DFT (r2SCAN) predicts that SnAuCe in P63mc has a tin 5s occupation number per atom of 1.4, a centre of gravity of the occupied Sn 5s states with respect to the top of the valence band of -7.75 eV, a tin 5p occupation number per atom of 3.0 and a centre of gravity of the occupied Sn 5p states with respect to the top of the valence band of -2.58 eV.
DFT (r2SCAN) gives ZrCuSiAs-type LaMnAsO in P4/nmm an arsenic 4s occupation number per atom of 1.7, a centre of gravity of the occupied As 4s states with respect to the top of the valence band of -10.78 eV, an arsenic 4p occupation number per atom of 4.2, a centre of gravity of the occupied As 4p states with respect to the top of the valence band of -2.60 eV, an oxygen 2p occupation number per atom of 4.7 and a centre of gravity of the occupied O 2p states with respect to the top of the valence band of -3.73 eV.